According to r2SCAN+rVV10, the short-circuited RuAl(001)/wz-Zn0.67Mg0.33O(0001)/RuAl(001) heterostructure with each electrode terminated by its Al plane (8 cation planes thick, ordered alloy with zigzag chains of the rarer cation, CsCl-type RuAl strained to fit the film, abrupt single-domain model, at the interface that the polarization points away from) (remark: not checked against measurements; the electrode is strained by up to 5.9%) has an areal density of contacts between magnesium in the film and aluminum in the electrode of 8.6 per nm², a closest Mg(film)···Al(electrode) contact of 3.01 Å and an average Mg–Al contact length (Mg in the film, Al in the electrode) of 3.08 Å.